Computed values

r2SCAN, with independent particles gives Sr5In2Bi6 (Pbam) a film's extinction coefficient k at 248 nm of 2.25 and a film's refractive index n at 248 nm of 1.46.